Simulation summary

beta-Ga2O3 (010) (clean surface), Ti atom (in Cl3Ti; bonded to 3 Cl, and to 2 O of the surface) of the adsorbed product of the step TiCl4 → TiCl3* + Cl*, at a coverage of 0.73/nm²; r2SCAN+rVV10 (remark: the surface is metastable, as it has a lower form; the product may have lower forms); shortest bond length Ti-Cl: 2.18 Å; longest bond length Ti-Cl: 2.58 Å; shortest bond length Ti-O (to the surface): 1.72 Å; longest bond length Ti-O (to the surface): 1.88 Å; height above the adsorbate-free surface's top heavy atom: 1.5 Å
(0001)-oriented AlN with three-quarters of a monolayer of fluorine atoms, referenced to the topmost aluminum layer, Ti atom (bonded to 4 Cl, and to 2 F of the surface) of intact adsorbed TiCl4, at a coverage of 1.00/nm²; r2SCAN+rVV10 (remark: the slab has an unscreened polarization field; a bond of the surface opens); shortest bond length Ti-Cl: 2.15 Å; longest bond length Ti-Cl: 2.55 Å; shortest bond length Ti-F (to the surface): 2.02 Å; longest bond length Ti-F (to the surface): 2.06 Å; height above the adsorbate-free surface's top heavy atom: 1.3 Å